When an In atom (bonded to 5 O and 1 H; to 5 O without the defect; 1.94 Å from the defect) at interstitial H (charge -1; as H on metal; nearest metals Zn at 1.7 Å, In at 1.9 Å, Zn at 2.5 Å, Ga at 3.0 Å and In at 3.1 Å) in amorphous mixed oxide of indium, gallium and zinc in the atomic proportions 3:1:1 is calculated with r2SCAN (remark: such values missed their lab check, which had only other elements; a learned potential made the glass; usually not the lowest form at this charge), the quadrupole coupling C_Q of ¹¹⁵In is 130 MHz and the field-gradient asymmetry η is 0.20.
When an In atom (bonded to 6 O at 2.10 to 2.50 Å) in InGaZnO4 in a low-density amorphous state at 5.24 g/cm³ (sample 2, generated by quenching, no defect introduced) is calculated with r2SCAN (remark: such values missed their lab check, which had only other elements; a learned potential made the glass), the quadrupole coupling C_Q of ¹¹⁵In is -246 MHz and the field-gradient asymmetry η is 0.35.
When an In atom (bonded to 6 O; 3.69 Å from the defect) at interstitial H (charge -1; as H on metal; nearest metals Zn at 1.8 Å, In at 1.9 Å, In at 2.8 Å, Zn at 3.1 Å and Ga at 3.3 Å) in amorphous mixed oxide of indium, gallium and zinc in the atomic proportions 3:1:2 is calculated with HSE06 on r2SCAN geometries (remark: such values missed their lab check, which had only other elements; a learned potential made the glass; usually not the lowest form at this charge), the quadrupole coupling C_Q of ¹¹⁵In is 102 MHz.
When an In atom (bonded to 6 O; 1.99 Å from the defect) at an O vacancy (charge +2; the missing O was bonded to 3 In; nearest metals In at 2.0 Å, In at 2.3 Å, In at 2.7 Å, In at 3.2 Å and In at 3.3 Å) in In-Zn-O in the amorphous phase (In:Zn at. ratio 5:1) is calculated with r2SCAN (remark: such values missed their lab check, which had only other elements; a learned potential made the glass), the quadrupole coupling C_Q of ¹¹⁵In is -196 MHz and the field-gradient asymmetry η is 0.62.
When an In atom (bonded to 5 O; to 6 O without the defect; 3.27 Å from the defect) at interstitial H (charge +1; as a hydroxyl; nearest metals In at 2.5 Å, In at 2.7 Å, In at 2.7 Å, In at 2.7 Å and Zn at 2.7 Å) in amorphous mixed oxide of indium, gallium and zinc in the atomic proportions 2:2:1 is calculated with HSE06 on r2SCAN geometries (remark: such values missed their lab check, which had only other elements; a learned potential made the glass; includes a lasting rearrangement of the glass), the quadrupole coupling C_Q of ¹¹⁵In is -342 MHz.
We ran LAK on r2SCAN geometries on an In atom (bonded to 6 O at 2.11 to 2.40 Å) in In-Zn-O in the amorphous phase (In:Zn at. ratio 1:1) (sample 1, generated by quenching, no defect introduced) (remark: such values missed their lab check, which had only other elements; a learned potential made the glass) and found that its quadrupole coupling C_Q of ¹¹⁵In is 177 MHz.
When an In atom (neighbours O at 2.05, 2.07, 2.14, 2.17 and 2.32 Å; nearest metal Ga at 3.02 Å; 2.72 Å from the defect) at interstitial H (charge +1; as a hydroxyl; nearest metals Zn at 2.3 Å, Zn at 2.4 Å, In at 2.7 Å, In at 2.8 Å and Ga at 2.9 Å) in amorphous mixed oxide of indium, gallium and zinc in the atomic proportions 4:2:3 is calculated with HSE06 on r2SCAN geometries (remark: such values missed their lab check, which had only other elements; a learned potential made the glass; the structure isn't a minimum in HSE06; includes a lasting rearrangement of the glass), the quadrupole coupling C_Q of ¹¹⁵In is 199 MHz and the field-gradient asymmetry η is 0.67.
When an In atom (bonded to 6 O; 2.46 Å from the defect) at interstitial H (charge +1; as a hydroxyl; nearest metals In at 2.5 Å, Zn at 2.5 Å, Zn at 2.5 Å, Ga at 2.9 Å and In at 3.2 Å) in amorphous In-Ga-Zn oxide (In:Ga:Zn = 1:1:2) is calculated with HSE06 on r2SCAN geometries (remark: such values missed their lab check, which had only other elements; a learned potential made the glass), the quadrupole coupling C_Q of ¹¹⁵In is 271 MHz.
We ran LAK on r2SCAN geometries on an In atom (bonded to 6 O at 2.08 to 2.58 Å) in In-Ga-O in the amorphous phase (In:Ga at. ratio 3:1) (sample 2, generated by quenching, no defect introduced) (remark: such values missed their lab check, which had only other elements; a learned potential made the glass; the sign means little, as η is near 1) and found that its quadrupole coupling C_Q of ¹¹⁵In is -293 MHz.
When an In atom (with a share of the trapped electrons; neighbours O at 2.07, 2.11 and 2.20 Å; nearest metal Zn at 2.63 Å; 4.41 Å from the defect) at interstitial H (charge -1; as a hydroxyl; nearest metals In at 2.5 Å, Zn at 2.6 Å, Ga at 2.6 Å, In at 2.6 Å and In at 3.0 Å) in amorphous mixed oxide of indium, gallium and zinc in the atomic proportions 2:1:1 is calculated with HSE06 on r2SCAN geometries (remark: such values missed their lab check, which had only other elements; a learned potential made the glass; it may ionize in a larger cell; metals trap two of the electrons, and in HSE06 such forms are almost never as stable as charge +1; includes a lasting rearrangement of the glass; the sign means little, as η is near 1), the quadrupole coupling C_Q of ¹¹⁵In is -250 MHz and the field-gradient asymmetry η is 0.94.
When an In atom (bonded to 6 O; to 5 O without the defect; 3.97 Å from the defect) at interstitial H (charge -1; as a hydroxyl; nearest metals In at 2.4 Å, In at 2.5 Å, In at 2.6 Å, In at 2.7 Å and In at 2.9 Å) in amorphous mixed oxide of indium, gallium and zinc in the atomic proportions 10:1:1 is calculated with HSE06 on r2SCAN geometries (remark: such values missed their lab check, which had only other elements; a learned potential made the glass; the structure isn't a minimum in HSE06; it may ionize in a larger cell; metals trap two of the electrons, and in HSE06 such forms are almost never as stable as charge +1; includes a lasting rearrangement of the glass), the quadrupole coupling C_Q of ¹¹⁵In is 132 MHz.
When an In atom (bonded to 5 O; 3.46 Å from the defect) at an O vacancy holding one H (charge +1; as H on metal; the missing O was bonded to 3 In and 1 Zn; nearest metals Zn at 1.8 Å, In at 2.2 Å, In at 2.3 Å, In at 2.5 Å and In at 3.6 Å) in amorphous mixed oxide of indium, gallium and zinc in the atomic proportions 5:1:3 is calculated with HSE06 on r2SCAN geometries (remark: such values missed their lab check, which had only other elements; a learned potential made the glass), the quadrupole coupling C_Q of ¹¹⁵In is -347 MHz.
We ran r2SCAN on an In atom (bonded to 5 O and 1 H; to 6 O without the defect; 1.89 Å from the defect) at an O vacancy holding one H (charge +1; as H on metal; the missing O was bonded to 1 In, 1 Ga and 2 Zn; nearest metals Zn at 1.9 Å, In at 2.0 Å, Ga at 2.9 Å, Zn at 3.5 Å and Zn at 3.6 Å) in amorphous mixed oxide of indium, gallium and zinc in the atomic proportions 5:1:6 (remark: such values missed their lab check, which had only other elements; a learned potential made the glass; includes a lasting rearrangement of the glass) and found that its quadrupole coupling C_Q of ¹¹⁵In is -99 MHz and its field-gradient asymmetry η is 0.87.
We ran LAK on r2SCAN geometries on an In atom (bonded to 5 O; 3.77 Å from the defect) at an O vacancy (charge +2; the missing O was bonded to 3 In; nearest metals In at 2.2 Å, In at 2.4 Å, In at 2.6 Å, In at 3.2 Å and In at 3.6 Å) in amorphous In2O3 (remark: such values missed their lab check, which had only other elements; a learned potential made the glass) and found that its quadrupole coupling C_Q of ¹¹⁵In is -198 MHz.
We ran r2SCAN on an In atom (bonded to 5 O at 2.06 to 2.53 Å) in amorphous mixed oxide of indium, gallium and zinc in the atomic proportions 1:1:4 (sample 4, generated by quenching, no defect introduced) (remark: such values missed their lab check, which had only other elements; a learned potential made the glass) and found that its quadrupole coupling C_Q of ¹¹⁵In is 209 MHz and its field-gradient asymmetry η is 0.57.
When an In atom (bonded to 6 O at 2.05 to 2.39 Å) in amorphous mixed oxide of indium, gallium and zinc in the atomic proportions 3:2:1 (sample 1, generated by quenching, no defect introduced) is calculated with r2SCAN (remark: such values missed their lab check, which had only other elements; a learned potential made the glass), the quadrupole coupling C_Q of ¹¹⁵In is -220 MHz and the field-gradient asymmetry η is 0.39.
We ran HSE06 on r2SCAN geometries on an In atom (bonded to 5 O; 2.93 Å from the defect) at an O vacancy (charge +2; the missing O was bonded to 2 In and 1 Ga; nearest metals Ga at 1.8 Å, In at 2.5 Å, In at 2.6 Å, In at 2.9 Å and In at 3.4 Å) in In-Ga-O in the amorphous phase (In:Ga at. ratio 2:1) (remark: such values missed their lab check, which had only other elements; a learned potential made the glass; includes a lasting rearrangement of the glass) and found that its quadrupole coupling C_Q of ¹¹⁵In is 211 MHz.
We ran HSE06 on r2SCAN geometries on an In atom (bonded to 6 O; 3.71 Å from the defect) at an O vacancy holding one H (charge +1; as H on metal; the missing O was bonded to 2 In and 2 Zn; nearest metals In at 2.1 Å, In at 2.3 Å, Zn at 2.5 Å, Zn at 3.1 Å and In at 3.7 Å) in amorphous In-Ga-Zn oxide (In:Ga:Zn = 2:1:2) (remark: such values missed their lab check, which had only other elements; a learned potential made the glass) and found that its quadrupole coupling C_Q of ¹¹⁵In is -375 MHz.
We ran HSE06 on r2SCAN geometries on an In atom (bonded to 5 O; 3.78 Å from the defect) at an O vacancy holding one H (charge +1; as H on metal; the missing O was bonded to 2 In and 2 Zn; nearest metals In at 2.1 Å, Zn at 2.2 Å, In at 2.5 Å, Zn at 2.7 Å and Zn at 2.7 Å) in amorphous In-Zn oxide (In:Zn = 1:3) (remark: such values missed their lab check, which had only other elements; a learned potential made the glass) and found that its quadrupole coupling C_Q of ¹¹⁵In is 302 MHz.
We ran r2SCAN on an In atom (bonded to 5 O and 1 H; to 6 O without the defect; 2.08 Å from the defect) at an O vacancy holding one H (charge -1; as H on metal; the missing O was bonded to 1 In and 2 Ga; nearest metals Ga at 1.9 Å, Ga at 2.1 Å, In at 2.2 Å, In at 3.5 Å and Ga at 3.7 Å) in In-Ga-O in the amorphous phase (In:Ga at. ratio 1:1) (remark: such values missed their lab check, which had only other elements; a learned potential made the glass; metals trap two of the electrons, and in HSE06 such forms are almost never as stable as charge +1) and found that its quadrupole coupling C_Q of ¹¹⁵In is 293 MHz and its field-gradient asymmetry η is 0.18.